DFT results

## MnP-type NiGe (001) surface, 11.5 Å thin film
PBE results
remark: doubtful: it includes the strain energy of another functional's geometry
surface energy: 1.42 J/m2